According to r²SCAN+rVV10, a surface Ti atom (bonded to 8 Si, and to P of the adsorbate; level with the adsorbate-free surface's top heavy atom) beside reacted PCl3 (split into P (on Si and Ti) and 3 × Cl (on Ti)) on pristine C54 TiSi2(001) (surface coverage 0.64 nm⁻²) (remark: the thin slab distorts; the surface is metastable, as it has a lower form; other products may be lower) has a Ti-Si bond length (min) of 2.53 Å, a longest Ti–Si bond length of 2.93 Å and a d(Ti–P_ads) of 2.63 Å.